DFT results

Crystal	System	Theory	Result
the reactant complex of the gas-phase ligand exchange InCl3 + Al(CH3)3 → In(CH3)Cl2 + Al(CH3)2Cl	singlet	ωB97X-D3(BJ)	entropy difference ΔS vs. free reactants (298 K, 1 bar) -132.7 J/(mol K); net Hirshfeld charge on the first reactant moiety -0.24 e
precursor complex for gas-phase conversion of HfCl₄ and Si(OH)(OSiH₃)₃ into Hf(OH)Cl₃ and SiCl(OSiH₃)₃	singlet; second reactant: a molecular model of a lone silanol; surface modeled: silica	ωB97X-D3(BJ)	entropy difference ΔS vs. free reactants (298 K, 1 bar) -219.7 J/(mol K); Hf···O separation in the additional bonding contact between the reactants 2.34 Å; bond order (Mayer) of the additional Hf···O bonding interaction between the reactants 0.27; net Hirshfeld charge on the first reactant moiety -0.25 e